First-principles data

tetragonal MnPt3 (P4/mmm) was studied in r2SCAN, where its theoretical band gap equals 0.00 eV. Within MS1, tetragonal ScFe2Ga4 (I4/mmm) is found to have a theoretical band gap of 0.00 eV. Within HSE06, tetragonal SnGeSe2 (P4/mmm) is found to have a theoretical band gap of 0.00 eV. orthorhombic LaCoGe2 (Cmcm) was studied in MS2, where its theoretical band gap equals 0.00 eV. orthorhombic B7N3P3As (Imm2) (+2.4% strain along [001], no Poisson relaxation) was studied in BEEF-vdW, where its theoretical band gap equals 0.58 eV. tetragonal VW8 (I4/mmm) (+3.6% [100]/[001] shear strain) was studied in PBEsol, where its theoretical band gap equals 0.00 eV. Na4CdAs2 (R-3m) (+2.4% biaxial strain in the (0001) plane) was studied in GW (G0W0 from r2SCAN), where its theoretical band gap equals 1.40 eV. tetragonal Sn4SSe2Te (P4/mmm) was studied in HISS, where its theoretical band gap equals 0.00 eV.